First-principles data

formula & space group & system & method & remark & result \\
\hline
epsilon-Cu3Sn & Pmmn & a < b setting & r2SCAN + spin-orbit coupling & not checked against measurements & combined area of the spin-up and spin-down Fermi surfaces 31.2 Å⁻²; ⟨v_F⟩ 11.1 ×10⁵ m/s; N(E_F) 0.251 states/(eV atom) \\
amorphous SiOCN with 11% H (modelled as Si40O40N18C10H14) & - & reaction Si-O + H2 → Si-H + H-O of one molecule with one Si-O bond, lowest found in a search over such bonds & r2SCAN on r2SCAN+rVV10 geometries & barely checked against measurements; the glass is a bond-switching model; probably about 0.2 eV too low, to judge by coupled cluster on molecules & transition-state energy relative to the gas-phase molecule and pristine glass 1.80 eV \\
Al3Sc & Pm-3m & free-standing 1.16 nm diameter [110] nanowire, 36 atoms per repeat, as Al27Sc9 & r²SCAN & - & average relaxation-induced bond strain with respect to the ideal as-cut geometry -0.3 %; maximum wire width measured from nucleus to nucleus 10.9 angstrom \\
monoclinic hafnium oxide & - & gold interstitial, total spin moment of 0 μB in the +1 charge state and 1 μB in the 0 charge state & HISS & one charge is never the lowest (negative U); such values missed their lab check & E_em^vert (e⁻ capture, initial q = +1) 0.45 eV; vertical optical ionization energy, electron to the conduction band, initial charge state 0 3.01 eV \\
gas-phase reaction Ni(CO)3(py) → Ni(CO)3 + pyridine & - & py: pyridine & ωB97M-V//PBE0-D3(BJ) & this method missed its lab check; unsure, as CCSD(T) disagrees & bond dissociation enthalpy, ΔH_298 63.3 kJ mol⁻¹; reaction Gibbs free energy at 298 K and 1 bar 20 kJ mol⁻¹; reaction Gibbs free energy at 500 K and 1 bar -12 kJ mol⁻¹; reaction Gibbs free energy at 700 K and 1 bar -43 kJ mol⁻¹ \\
IrF dissociation step (IrF(a) → Ir(a) + F(a)) on Ir(211) with an existing boron adlayer of 16.4 atoms/nm² & - & periodic surface cell of 1.09 square nanometres & rev-vdW-DF2 & this method puts whole depositions too far uphill; the surface itself rearranges; an adsorbed state may be short-lived & ΔE_r (each adsorbed species calculated separately) -1.11 eV \\
O vacancy near the amorphous SiO2/amorphous InGaZnO4 interface (model 2) & - & 0.4 Å into the a-SiO2 from interface 1 & r²SCAN & one site in one model; shallow levels aren't counted; includes a wider rearrangement of the stack & stable charge state q at E_F = E_V (amorphous InGaZnO4) 2 e; stable charge q with the Fermi energy at the amorphous InGaZnO4 conduction-band edge 0.00 e \\
a Ge dangling bond (backed by two Ge and one Si) near the interface of SiO2 on relaxed Si0.25Ge0.75(001) & - & 0.5 Å into the Si0.25Ge0.75 from interface 2 & HSE & one site in one model & total spin moment in charge state +1 0.00 μB; shortest bond length of the Ge atom, to Ge, charge state +1 2.428 angstrom; intrinsic atomic orbital (IAO) partial charge of Ge in charge state +1 0.17 e \\
Si(100)-(2×1)-H phase with all dimers doubly occupied as H–Si–Si–H & - & band of the bend of CH bonded to two C and Ru (the 2nd highest in wavenumber of 6 such; one mode per cell) at the reacting site after the step Si-H* + RuCp2 → Si-Ru(C5H5)* + CpH, slab model with a cell area of 1.2 nm² & rev-vdW-DF2 & the product may have lower forms & harmonic normal-mode frequency 1233 1/cm \\
OH substituting for S in freestanding monolayer 2H-MoS2 & - & - & dielectric-dependent range-separated hybrid r2SCAN & such values missed their lab check & trap level E_t − E_v (0/+) 1.82 eV; trap depth E_c − E_t (0/+) 0.94 eV; position of the +1/0 defect transition level relative to E_vac -4.84 eV \\
the gas-phase reaction La(OMe)3 + NH3 → La(NH2)(OMe)2 + MeOH & - & - & transition-state theory on ωB97M(2)//ωB97M-V & not checked against measurements; the saddle lies below the separated products; the reactants first form a complex; the barrier from the reactants' complex may be much higher & log10 of the effective first-order rate constant in s⁻¹ for 100 Pa of coreactant at 200 °C -1.9; log10 of the effective first-order rate constant in s⁻¹ for 100 Pa of coreactant at 300 °C -0.2; log10 of the effective first-order rate constant in s⁻¹ for 100 Pa of coreactant at 400 °C 1.0 \\
orthorhombic HfZrO4 (HZO) & Cmmm & arsenic atom occupying an oxygen lattice site, site 4g, first coordination shell of 1 Hf and 2 Zr, d_avg = 2.10 Å & r²SCAN & - & Bader charge on As for defect charge state q = +5 1.76 e; Bader charge on As for defect charge state q = +3 0.72 e; Bader charge on As for defect charge state q = -1 -1.32 e \\
interstitial H in amorphous InGaZnO4 (cooled at 3 K/ps) & - & mean over 3 sites with 1 In + 2 Zn around the site & HSE & a learned potential made the glass; not checked against measurements; in r2SCAN it would probably ionise first at some sites & lowest E_m for one H jump from metal to metal, charge -1 0.72 eV \\
gas-phase dissociation ReO3Me⁻ → ReO2Me + O⁻ & - & - & ωB97M-V//ωB97X-D3(BJ) & not checked against measurements & dissociation energy (T = 0 K) 6.34 eV \\
BF3 adsorbed on bare rutile TiO2(110) & - & coverage 0.87 per nm², reacted: split into BF2 (on O) and F (on Ti), 1 B-F bond opened & ωB97M-V//r2SCAN+rVV10 & not checked against measurements; depends on the slab's thickness; other products may be lower & E_ads for reactive adsorption from the gas phase (negative if exothermic) -1.60 eV \\
outward diffusion of H at the Rh(111) surface & - & the most weakly bound atom of an adsorbed layer of 10.6 H atoms/nm² (6 per cell), with the others left on the surface, from its most stable site up to 2.15 Å deep to that on the surface & r2SCAN+rVV10 on rescaled rev-vdW-DF2 geometries & not checked against measurements; the slab may have a lower magnetic state & effective barrier for the overall process, ZPE not included 0.12 eV \\